Task: estimate the r2SCAN-D4//ωB97X-D3(BJ) result for gaseous Si(iBu)Cl3 (name: trichloro(isobutyl)silane) (remark: this method's mean absolute error is over its lab check's limit).
Answer: adiabatic electron affinity 0.49 eV

Q: What does r2SCAN give for Mn replacing Al at the (112)[1-10] STGB in θ-CuAl2 (one solute atom per 0.83 nm²) (remark: not checked against measurements; the fracture surfaces are metastable)?
A: The Rice-Wang change in the work of separation per solute atom (negative if embrittling) (solute left where the cleavage finds it) is 0.79 eV, the change in the work of separation per area (solute left where the cleavage finds it) is 0.15 J/m² and the free-surface segregation energy from a substitutional site in bulk CuAl2 (negative if bound) (solute left where the cleavage finds it) is 0.33 eV.

Q: What does transition-state theory on r2SCAN+rVV10 give for the reaction SiCl2(g) + H* → SiHCl2* (insertion in a surface bond) at a surface Si atom on H-covered Si(001)-2×1, strained by +1.5% in its plane (2.44 nm² cell) (remark: not checked against measurements)?
A: The log10 of the rate of crossing the barrier in s⁻¹ (from the gas at 1 Torr, per free site, 400 °C) is 1.6, the log10 of the rate of crossing the barrier in s⁻¹ (from the gas at 1 Torr, per free site, 600 °C) is 1.6, the log10 of the rate of crossing the barrier in s⁻¹ (from the gas at 1 Torr, per free site, 800 °C) is 1.7, the log10 of the rate of crossing the barrier in s⁻¹ (from the gas at 1 Torr, per free site, 1000 °C) is 1.8, the log10 of the rate constant of crossing the barrier in s⁻¹ (from the adsorbed state, 400 °C) is 8.1 and the log10 of the rate constant of crossing the barrier in s⁻¹ (from the adsorbed state, 600 °C) is 9.1.

Q: What does HSE06 + Boltzmann transport with a constant mean free path give for Li2MgPb (Fm-3m) (r2SCAN structure) (remark: not checked against measurements)?
A: The transverse orbital magnetoresistance Δρ/ρ (averaged over three axes, with field times mean free path at 100 T nm) is 1.4 %, the transverse orbital magnetoresistance Δρ/ρ (averaged over three axes, with field times mean free path at 1000 T nm) is 43 %, the longitudinal orbital magnetoresistance Δρ/ρ (averaged over three axes, with field times mean free path at 100 T nm) is 0.93 % and the longitudinal orbital magnetoresistance Δρ/ρ (averaged over three axes, with field times mean free path at 1000 T nm) is 15 %.

Q: What does non-spin-polarized r2SCAN+rVV10//rev-vdW-DF2 in VASP give for the reaction Mo(NH2)F3* + H* → Mo(NH2)F2* + HF* on β-Mo2N(001) (remark: the same calculation in rev-vdW-DF2 missed its lab check; these minima needn't be the lowest)?
A: The forward barrier from the local minimum just before the transition state is 1.885 eV and the reverse barrier from the local minimum just after the transition state is 0.309 eV.

Q: What does PBEsol on r2SCAN+rVV10 geometries give for the Ruddlesden-Popper phase Sr3Ti2O7 ((001) film at -2% biaxial strain, space group Ccce, the ideal Ruddlesden-Popper cell's axes a ≤ b) (remark: this method missed its lab check)?
A: The optical permittivity along a is 5.60, the optical permittivity along b is 5.60 and the optical permittivity along c is 5.20.

Q: What does r2SCAN ΔSCF give for an In atom (with a share of the trapped electrons; neighbours O at 2.19 and 2.44 Å; nearest metal Zn at 3.35 Å; 2.91 Å from the defect) at an O vacancy holding one H (charge -1; as H on metal; the missing O was bonded to 3 In; nearest metals In at 2.0 Å, In at 2.6 Å, In at 2.9 Å, Zn at 3.1 Å and In at 3.6 Å) in a-InGaZnO4 (low density, 4.75 g/cc) (remark: not checked against measurements; a learned potential made the glass; metals trap two of the electrons, and in HSE06 such forms are almost never as stable as charge +1; without the cell's charged background, about 0.2 eV higher per unit of positive charge)?
A: The core-level In 3d binding-energy shift (relative to its element's mean in the defect-free film) is 0.12 eV.

Task: estimate the r2SCAN result for an O atom (bonded to 1 In and 3 Zn; 3.62 Å from the defect) at interstitial H (charge -1; as a hydroxyl; nearest metals Zn at 2.4 Å, Zn at 2.4 Å, Zn at 2.6 Å, Zn at 2.7 Å and In at 2.7 Å) in amorphous 1:3:6 indium-gallium-zinc oxide (remark: such values missed their lab check; a learned potential made the glass; it may ionize in a larger cell; metals trap two of the electrons, and in HSE06 such forms are almost never as stable as charge +1).
Answer: quadrupole coupling C_Q of ¹⁷O 2.70 MHz and field-gradient asymmetry η 0.29

Q: What does r2SCAN + T-matrix and Boltzmann transport give for H incorporated on the N sublattice in InN (charge +2, no free-carrier scattering, 1e20 defects/cm³, averaged over directions) (remark: this method missed its lab check on dopants that give free carriers; the defect's scattering is probably a little low; rough, as an atom is too loosely held to be harmonic)?
A: The lattice thermal conductivity at 300 K (with only the defect's force-constant change) is 37.8 W/(m K).

Q: What does r2SCAN+rVV10 give for beryllium-doped HfO2 in the polar Pca2_1 phase, Be on 3.12% of cation sites with compensating V_O on 1.56% of O sites ((111) film at 0% biaxial strain, one quasi-random Hf31BeO63 cell, single domain, axis 1 the long one and 3 along the polarization as counted from fluorite) (remark: not checked against measurements)?
A: The piezoelectric constant e33 is -1.70 C/m², the piezoelectric constant e31 is -1.55 C/m², the piezoelectric constant e32 is -1.48 C/m², the piezoelectric constant e15 is -0.19 C/m² and the piezoelectric constant e24 is 0.55 C/m².

Q: What does HSE06 on r2SCAN+rVV10 geometries give for a (110) superlattice of rutile TiO2 and SnO2 (1 and 3 cation planes in turn, stress-free) (remark: not checked against measurements)?
A: The energy relative to 0.25 rutile TiO2 + 0.75 rutile SnO2 is 55.7 meV per formula unit.

Task: estimate the CCSD(T)//ωB97X-D3(BJ) result for the gas-phase electron–NbF2Cl collision process yielding the NbFCl⁺ fragment ion, a neutral F atom and 2 free electrons (remark: not checked against measurements).
Answer: thermochemical threshold energy at 0 K 14.04 eV

Task: estimate the RPBE//r2SCAN+rVV10 result for the reaction O-H* + TiCl4 → O-TiCl3* + HCl on disordered RuO2 adlayer on Ru(0001) with surface OH coverage of 3.8 per nm² (model of native RuOx on Ru) (1.57 nm² cell) (remark: r2SCAN+rVV10 missed its lab check on barriers; a structure isn't fully relaxed; its electronic state is in doubt; one patch of a glass that a learned potential made; other bonds change too).
Answer: transition-state energy (relative to the separated reactants) 1.07 eV

Q: What does PBEsol give for tetragonal (P42/nmc) HfO2 with La on 3.12% of the cation sites, Sc on 3.12% of the cation sites and compensating vacancies on 1.56% of the O sites (stress-free, one quasi-random Hf30LaScO63 cell) (remark: not checked against measurements; the tetragonal cell is distorted, and is tetragonal only on average)?
A: The mean optical permittivity is 5.14.

Q: What does transition-state theory on ωB97M-V//r2SCAN+rVV10 give for the reaction [C4H10N]* + HfCl4 → Cl* + [C4H10N]HfCl3 at a full inhibitor layer of butylamine (bound by BuNH2 + OH* → C4H10N* + H2O; 4.2 per nm²), less one molecule per cell, on amorphous HfO2 with 6.7 OH per nm² (1.19 nm² cell, gas at 10 Pa) (remark: not checked against measurements; from a constrained structure, not a true saddle; one patch of a glass that a learned potential made; the constraint may raise the top; the products lie above the transition state; with estimated vibrations)?
A: The log10 of the rate constant of the reaction from the adsorbed state in s⁻¹ (250 °C) is 2.4.

Task: estimate the scalar-relativistic Hartree-Fock result for an isolated pair of neutral Ne and Hg atoms (lowest electronic state found, head-on collision, by centre-of-mass energy) (remark: not checked against measurements).
Answer: distance of closest approach (at 1000 eV) 0.534 Å and distance of closest approach (at 3000 eV) 0.3641 Å

Task: estimate the rev-vdW-DF2//r2SCAN+rVV10 result for the etch step *Si + *NH2 + HF(g) → *Si-F + NH3(g) (HF turning NH2 into NH3; once the site has reacted with 2 HF) on unpassivated β-Si3N4 (0001) surface (1.50 nm² cell) (remark: not checked against measurements; the surface is metastable, as it has a lower form).
Answer: adsorption energy before reaction (negative if bound) -0.69 eV

Task: estimate the HSE06 ΔSCF on r2SCAN+rVV10 geometries result for an O atom (bonded to H and S; donating an H bond to O) of intact adsorbed MeSO3H on amorphous Al2O3 with 7.2 OH per nm² (coverage 0.90 per nm²) (remark: not checked against measurements; one small patch, and a learned potential made the glass; the surface is metastable, as it has a lower form; at best metastable, as a reacted form is lower).
Answer: core-level O 1s binding-energy shift (relative to O bonded to H and S in gaseous MeSO3H) -1.67 eV

Q: What does RPBE on r2SCAN+rVV10 geometries give for lone ruthenium adatom on suspended monolayer 1H-MoS2 with one Mo and three of its coordinating S atoms missing, cut from the upper surface (remark: not checked against measurements; assumes that the spin changes freely; leaving the opening costs more; this method shows no barrier at that structure)?
A: The barrier to pass through the sheet from where it lands (from below) is -0.01 eV.

Task: estimate the scalar-relativistic LDA result for an isolated Ca⁰–Ir⁰ atom pair (lowest electronic state found, head-on collision, by centre-of-mass energy) (remark: not checked against measurements; lacks spin-orbit coupling, which matters here).
Answer: distance of closest approach (at 1 eV) 1.614 Å, distance of closest approach (at 3 eV) 1.561 Å, distance of closest approach (at 10 eV) 1.448 Å, distance of closest approach (at 30 eV) 1.285 Å and distance of closest approach (at 100 eV) 1.058 Å

Q: What does HSE06 on r2SCAN geometries give for an O atom (bonded to 2 Ga and 1 Zn at 1.82 to 1.96 Å) in amorphous 1:4:1 indium-gallium-zinc oxide (defect-free, quenched sample 1) (remark: such values missed their lab check; a learned potential made the glass)?
A: The quadrupole coupling C_Q of ¹⁷O is 5.60 MHz.

Task: estimate the PBEsol ΔSCF on r2SCAN+rVV10 geometries result for an I atom (bonded to Hf, and to Al and 2 Ru of the surface; one of 2 alike) of intact adsorbed HfI4 on bare RuAl(110) (coverage 1.00 per nm²) (remark: not checked against measurements; partly dissociated, with a bond stretched by over 18%).
Answer: core-level I 3d5/2 binding-energy shift (relative to I bonded to Hf in gaseous HfI4, after adding the adsorbate-free surface's work function) -1.58 eV

Task: estimate the LAK on r2SCAN geometries result for an In atom (bonded to 6 O; 3.21 Å from the defect) at interstitial H (charge -1; as H on metal; nearest metals In at 1.9 Å, In at 2.0 Å, In at 3.2 Å, In at 3.4 Å and In at 3.5 Å) in amorphous InGaO_x (In/Ga = 3/1) (remark: such values missed their lab check, which had only other elements; a learned potential made the glass; usually not the lowest form at this charge).
Answer: quadrupole coupling C_Q of ¹¹⁵In -146 MHz

Task: estimate the r2SCAN ΔSCF on r2SCAN+rVV10 geometries result for a surface O atom (bonded to Cl of the adsorbate; 1.3 Å above the adsorbate-free surface's top heavy atom) beside reacted ClF3 (split into ClFO (with O from the slab, with no bond to the surface) and 2 × F (on Si)) on amorphous SiO2 after drying, with 1.4 free OH/nm² and exposed, strained Si centers (coverage 0.69 per nm²) (remark: its lab check passed, but had no case like this; one small patch, and a learned potential made the glass; the surface is metastable, as it has a lower form; other products may be lower; less sure, as electrons probably drifted into a level that the hole pulls down).
Answer: core-level O 1s binding energy (from the vacuum level of the adsorbate-free surface, calibrated to one measured line) 539.78 eV, core-level O 1s binding-energy shift (relative to the substrate's own line) 1.61 eV and final-state (screening) part of the O 1s shift (relative to the substrate's own line) -0.06 eV

Task: estimate the vdW-DF2 result for Sb(NMe2)3 adsorbed on bare Cu(111) (coverage 1.14 per nm², intact) (remark: the same calculation in r2SCAN+rVV10 missed its lab check).
Answer: adsorption energy (negative if bound) -0.90 eV

Q: What does optB88-vdW//rev-vdW-DF2 give for the reaction Ti(CH3CH(CH3)O)4(g) + 5/2 [AlH(CH3)2]2(g) → TiAl(s) + 4 Al(CH3CH(CH3)O)(CH3)2(g) + 3/2 H2(g) + 2 CH4(g) (remark: this method missed its lab check, putting depositions too far uphill)?
A: The electronic reaction energy is 0.62 eV, the reaction free energy with each gas at 1 bar (200 °C) is -2.07 eV, the reaction free energy with each gas at 1 bar (300 °C) is -2.63 eV and the reaction free energy with each gas at 1 bar (400 °C) is -3.18 eV.

Q: What does B2GP-PLYP-D3(BJ)//ωB97X-D3(BJ) give for the polar dissociation of an isolated C2F5CH2OH molecule to C2F5⁻ and CH2OH⁺ by electron impact (parent molecule: 2,2,3,3,3-pentafluoro-1-propanol) (remark: not checked against measurements)?
A: The thermochemical threshold energy at 0 K is 9.54 eV.

Task: estimate the r2SCAN+rVV10//rev-vdW-DF2 result for the reaction CH2C(C)CH2* → CH2C(C)CH* + H* on Ru(10-15) (remark: not checked against measurements).
Answer: reaction energy (each species adsorbed separately) 0.55 eV

Q: What does PBE0-D3(BJ)//ωB97X-D3(BJ) give for the gas-phase ion-pair formation e⁻ + AlMe3(C2H4) → AlMe2(C2H4)⁺ + CH3⁻ + e⁻ (remark: not checked against measurements)?
A: The thermochemical threshold energy at 0 K is 8.92 eV.

Q: What does PBE0-D3(BJ)/SMD//B3LYP-D4 with 12 explicit outer waters give for the displacement of one H2O from aqueous [Ru(H2O)6]³⁺ by SO4²⁻ to form [Ru(SO4)(H2O)5]⁺ (ligand, in any protonation state: sulfate) (remark: the same calculation in ωB97M-V/SMD missed its lab check; the method's mean absolute error on like measurements is 2.2 log units; a structure keeps a stray imaginary mode)?
A: The log10 of the binding constant at 25 °C is 5.9.

Q: What does ωB97M-V//ωB97X-D3(BJ) give for the gas-phase dissociative ionization e⁻ + Rh(Me-amd)(C2H4)2 → Rh(C2H4)2 + Me-amd⁺ (rearranged) + 2 e⁻ (Me-amd: N,N'-dimethylacetamidinato) (remark: not checked against measurements)?
A: The thermochemical threshold energy at 0 K is 11.33 eV.

Task: estimate the PBEsol result for Mn substituting for Al at the Σ3 (111)[1-10] symmetric tilt grain boundary in CsCl-type NiAl (1.76 solute atoms per nm²).
Answer: magnetic moment of the Mn solute 3.48 μB